[DFT-r2SCAN] InGaZnO₄ in a low-density amorphous state at 4.75 g/cm³, H atom (neighbours Zn at 1.78 Å (which has 4 O), In at 1.84 Å (4 O); nearest O at 2.58 and 2.61 Å) at an O vacancy holding two H (charge 0; as two H on metals; the missing O was bonded to 2 In and 1 Zn; nearest metals In at 2.1 Å, In at 2.5 Å, Zn at 2.5 Å, Zn at 2.6 Å and Zn at 3.7 Å) (remark: such values missed their lab check, which had only other elements; a learned potential made the glass): NQCC C_Q for ²H = 0.044 MHz, asymmetry parameter η of the electric field gradient tensor = 0.69